| Formula | Space group | Case | Theory | Cell volume per atom [Å³ per atom] |
|---|---|---|---|---|
| Ir3Cr | #194 | uniaxial strain ε = +1.5% along [0001] | DFT-PBEsol | 13.5 |
| TcCsF6 | #166 | +1.5% biaxial strain parallel to (0001) | DFT (r2SCAN) | 18.2 |
| Pb3SnTi2O9 | P4/mmm | at 1.5 GPa | SevenNet-l3i5 (machine-learned potential) | 12.9 |
| InSe | #186 | - | DFT (LDA) | 28.3 |
| Cu2Pt3Ba | #191 | uniaxial strain ε = -1.2% along [0001] | PET-OMAD-S (machine-learned potential) | 17.6 |
| In3Cu12Fe | #123 | uniaxial strain ε = +1.5% along [100] | SevenNet-l3i5 (machine-learned potential) | 13.8 |
| HfNi2Ru4Zn | Amm2 | -2.25% biaxial strain in the (001) plane | hybrid DFT (HSE06) | 13.4 |
| Li3Ni7 | #12 | - | MACE-MPA-0 (machine-learned potential) | 11.1 |